Calculated properties

TiSO5 (Pnma) (at 6 GPa) was studied in DFT (PBEsol), where its longest distance from Ti to its first shell of neighbours equals 2.041 Å and its change in volume equals -5.650 %.
Within r2SCAN meta-GGA, HfTiSi2O8 (Pmmm) (-4.5% biaxial strain in the (010) plane) is found to have a longest distance from Ti to its first shell of neighbours of 2.046 Å and a strain normal to the (010) plane of 1.646 %.
SrPbTi₂O₆ (I4mm, #107) ([001] axis strained uniaxially by -1.5%) was studied in DFT (PBEsol) (remark: doubtful), where its longest distance from Ti to its first shell of neighbours equals 2.097 Å.
BaSrTi₂O₆ (BST 50/50) (Pm, #6) (-0.8% isotropic strain within the (100) plane) was studied in DFT (PBEsol), where its longest distance from Ti to its first shell of neighbours equals 2.157 Å and its strain normal to the (100) plane equals 1.194 %.